PBE run on CaLaBi2O6 (space group Fm-3m) finished: volume = 17.1 Å³/atom
MACE-MPA-0 (machine-learned potential) run on GeWO₅ (space group Pmma), +1.5% uniaxial strain parallel to [100] finished: volume = 11.4 Å³/atom
PBEsol run on Ag₂NiSn (space group Pm), biaxial ε∥ = +1.5%, (001) plane finished: volume = 16.5 Å³/atom
MACE-MPA-0 (machine-learned potential) run on CoAg₃ (space group P6̄m2) finished: volume = 16.4 Å³/atom